Simulation summary

## cesium fluorosulfonate in P2₁/c, (100) facet, outermost layer F, subsurface O
r²SCAN results
calculated surface band gap: 6.28 eV

## stannite copper cadmium tin sulphide, Sb at the Sn position
r2SCAN with HSE06 band edges results
spectral width of the emission at room temperature (h⁺ capture, initial q = 0): 0.26 eV

## rhombohedral B4C in R-3m, B and C on each other's sites, charge: 0
r²SCAN results
site-exchange energy for two neighboring atoms: -0.79 eV

## cobalt phosphoselenide in Pbca, (010) facet, outermost layer Se, subsurface CoP
r²SCAN results
γ_surf: 1.09 J/m^2

## B1 N3 Sr3 in P4/mmm, Co at the Sr position, Wyckoff position 1a (0, 0, 0)
r2SCAN with HSE06 band edges results
zero-phonon line for electron capture in charge state +3: 0.79 eV
reorganization energy for electron capture by the q = +3 defect: 0.56 eV
mean phonon energy E_ph for capture of an electron by the +3 charge state: 40 meV
lower bound on the HR factor for electron capture at charge +3: 14.0
classical barrier height E_b for radiationless electron capture at defect charge +3: 0.02 eV

## SrCl2, Frenkel pair of Cl, fluorite-type
r²SCAN results
formation energy in the dilute limit (unbound, fully charged defects): 2.02 eV

## Ge(SeO3)2 in P21/c, Al on Ge's site
r2SCAN with HSE06 band edges results
number of unpaired electrons in the +2 charge state: 1
number of unpaired electrons in the 0 charge state: 1
number of unpaired electrons in the -1 charge state: 0.00

## Mg2 O3 Zn1 in Cmc2₁, Li at the Mg position
r2SCAN with HSE06 band edges results
remark: further charges may be stable
number of unpaired electrons in the 0 charge state: 1
number of unpaired electrons in the -1 charge state: 0.00

## monoclinic lanthanum orthotantalate, (012) facet, outermost layer O, subsurface 2 O, from the bulk band edges
HSE results
IP: 7.67 eV

## Mg3ZnO4 in P-43m, interstitial Zn, in the growth that favours it most
r2SCAN with HSE06 band edges results
formation energy with the Fermi level at midgap: 1.75 eV

## In2 Se4 Sr1 in Fddd, In vacancy, site multiplicity 32, Wyckoff letter h, frac. coords 0.09 0.0 0.95
HSE results
remark: further charges may be stable
transition level ε(+1/−1) measured from the VBM: 1.23 eV
transition level ε(+1/−1) measured down from the CBM: 1.32 eV
transition level ε(−1/−3) measured from the VBM: 1.78 eV
transition level ε(−1/−3) measured down from the CBM: 0.77 eV

## rhombohedral lanthanum gallium oxide, Ni at the Ga position, at the chemical potential limit most favorable to the defect
r2SCAN with HSE06 band edges results
remark: further charges may be stable
formation energy with the Fermi level at midgap: -0.26 eV

## InSiSe3 in P-31m
r2SCAN+rVV10 results
formation energy from the elements: -0.62 eV per atom

## Sb2Se2S in R3m
r2SCAN+rVV10 results
exfoliation energy normalised by in-plane area: 19.3 meV/Å^2
exfoliation energy per atom: 53 meV per atom
electrostatic potential step across the monolayer: 0.39 eV

## Ba2 Sn1 in Pnma, Cr at the Ba position, 4c site at fractional coordinates (0.15, 0.25, 0.58), growth optimized for forming this defect
r2SCAN with HSE06 band edges results
remark: further charges may be stable
formation energy with the Fermi level at midgap: 1.75 eV

## h-boron nitride in P6₃/mmc, Si at the N position
HSE results
zero-phonon line for electron capture in charge state 0: 2.59 eV
reorganization energy for electron capture by the q = 0 defect: 0.65 eV
photoluminescence peak energy for radiative recombination of a conduction-band electron with the defect in charge state 0: 1.94 eV
emission FWHM at room temperature for electron capture in charge state 0: 0.61 eV